DFT results

Crystal & Symmetry & Case & Method & Remark & Result \\
\hline
MoSmO$_4$Cl & C2/m & - & r2SCAN & - & density 4.53 g/cm³; energy above competing phases -24 meV/atom \\
W$_2$InNaO$_8$ & P2/c & - & Boltzmann equation in r2SCAN & - & share of the lattice thermal conductivity that is tunnelling between modes at 300 K by the Boltzmann equation in r2SCAN 10.65 %; ratio of the best direction's lattice thermal conductivity to the worst's at 300 K by the Boltzmann equation in r2SCAN 2.98; lattice thermal conductivity in its worst direction at 300 K by the Boltzmann equation in r2SCAN 1.83 W/(m K); mean width of the phonons, as a share of their frequency, at 300 K by the Boltzmann equation in r2SCAN 1.93 %; mean lattice thermal conductivity in r2SCAN at 300 K 3.32 W/(m K) \\
NbSe$_2$Br$_2$ & P$\bar{1}$ & - & AMSET without the carriers' screening of phonons (r2SCAN's bands fitted to HSE06's, with spin-orbit coupling) & - & mobility of holes at 600 K by AMSET 3 cm²/(V s); peak power factor with holes at 600 K by AMSET 3.7 μW/(cm K²); Seebeck coefficient with 10¹⁹ holes per cm³ at 600 K by AMSET 505 μV/K; peak figure of merit with holes at 600 K for an assumed lattice 0.21; mobility of holes at 600 K by AMSET along the second-best axis 2 cm²/(V s); rate at which polar phonons scatter holes in the pure crystal at 600 K 213.6 per ps \\
Bi14WO24 & P1 & - & a calculation of effective masses (r2SCAN on HSE06's structure, without spin-orbit coupling) & - & distance from the electrons' edge to the other spin's 0.00 eV; electrons' distance to the next band at their edge 0.44 eV; holes' least distance to the next band, among the states near their edge 0.02 eV; hole mass in the lightest direction 6.83 mₑ; hole mass in the heaviest direction 11.82 mₑ; distance from the holes' edge to the other spin's 0.00 eV \\
Al$_6$Cu$_6$Th & Immm & - & r2SCAN, for the best-conducting or the mean polarisation & - & energy of the lowest plasmon for the best-conducting or the mean polarisation 15.79 eV \\
ScBiS$_2$ & R$\bar{3}$m & - & r2SCAN+rVV10 & - & formation energy -1.43 eV/atom \\
La4B2N5 & C2/m & - & r2SCAN & - & width of the clear window above the lowest plasmon 0.04 eV; width of the hyperbolic range of photon energy 0.51 eV; chroma C* 3; lightness L* 56; redness a* -1; yellowness b* -2 \\
Be$_2$PbK$_2$F$_8$ & R$\bar{3}$m & - & r2SCAN+rVV10 & - & magnetic moment 0.00 μB/atom \\
orthorhombic BeSiN$_2$ & Pna2$_1$ & - & r2SCAN & - & calculated band gap 5.81 eV \\
Ga$_3$CuHf$_2$ & Cm & (1 1 $\bar{2}$) surface plane & r2SCAN+rVV10 & - & surface energy 1.93 J/m2 \\
SnAuNa & Pnma & - & r2SCAN & - & formation energy -0.39 eV/atom \\
Be$_4$Ru & Cmcm & (1 1 2) surface plane & PBEsol & - & surface energy 2.48 J/m2 \\
La$_5$Te$_4$I & R$\bar{3}$m & - & r2SCAN+rVV10 & - & shear modulus 21 GPa; Young's modulus 56 GPa \\
VCrMgO$_4$ & Imma & temperature: 300, grain: 50, mass of: O, mass: 64.0 & Boltzmann equation in the hybrid HSE06, with O's mass set to 64 & - & mean width of the phonons, as a share of their frequency, at 300 K by the Boltzmann equation in HSE06, with one element's mass changed 0.97 %; share of the lattice thermal conductivity that is tunnelling between modes at 300 K by the Boltzmann equation in HSE06, with one element's mass changed 2.32 %; share of the heat-carrying phonons' scattering that is by four-phonon collisions at 300 K by the Boltzmann equation in HSE06, with one element's mass changed 2.9 %; free path beyond which half of the heat is carried at 300 K by the Boltzmann equation in HSE06, with one element's mass changed 74.9 nm \\
Bi$_2$SnPr$_4$ & I$\bar{4}$2d & - & r2SCAN+rVV10 & - & density 8.03 g/cm³; energy above competing phases 18 meV/atom; states at Fermi level 0.76 per eV per atom \\
Al$_2$CuAgSe$_4$ & I$\bar{4}$ & - & HSE06 & - & calculated band gap 2.23 eV \\
BiSrSe$_2$F & P4/nmm & - & HSE06 & - & calculated band gap 1.00 eV \\
Cu2Ga2Te3Se & C2 & - & r2SCAN & - & formation energy -0.39 eV/atom \\
zinc-blende ZnPo & - & - & r2SCAN & - & electrons' distance to the next band at their edge 4.49 eV; holes' least distance to the next band, among the states near their edge 0.00 eV; hole mass in the lightest direction 0.46 mₑ; hole mass in the heaviest direction 0.46 mₑ; distance from the holes' edge to the other spin's 0.00 eV; holes' distance to the next band at their edge 0.00 eV \\
InTl$_2$ & Cmmm & (0 0 1) surface plane, alternate slab termination & r2SCAN & perhaps lowered by a distortion & surface energy 0.38 J/m2 \\
chalcopyrite ZnSiAs$_2$ & - & - & full matrix elements in PBEsol, on HSE06's bands & - & hole mobility from full matrix elements 670 cm²/(V s) \\
Mg$_6$Se$_5$S & C2/m & - & r2SCAN+rVV10 & - & density 4.00 g/cm³; energy above competing phases 6 meV/atom; cohesive energy 3.79 eV/atom \\
Y$_5$BS$_4$ & C2/m & (3 1 $\bar{2}$) surface plane & r2SCAN & - & surface energy 0.81 J/m2 \\
Al$_2$GaSb$_3$ & Cc & - & r2SCANh, of the electrons alone, at long wavelengths & - & birefringence 0.005; refractive index 3.291 \\